diamond cubic silicon, complex formed by a Ga substitutional and an In substitutional (Ga_Si–In_Si), charge -1, spin 1/2, about C3v symmetry, nucleus: Si with 3 Si at 2.33 to 2.34 Å and 1 In at 2.52 Å, 4.2 Å from the atom with the most spin, mean of 3 alike; DD-PBE0 on HSE06 geometries (remark: the isotropic part lacks core polarization); ²⁹Si isotropic hyperfine coupling constant -5.98 MHz; axial spin-dipolar term b of the ²⁹Si A-tensor (A∥ = a_iso + 2b) -3.33 MHz